* tetragonal intermetallic Ba2Zn4GaAl3 (space group P-4m2, no. 115): DFT (r2SCAN) electronic DOS at the Fermi energy 0.45 per eV per atom
* AcMo(BO3)2 (space group R-3): r2SCAN+U effective mass of holes in the a–b plane 2.6 m0, effective mass of holes in the c direction 2.6 m0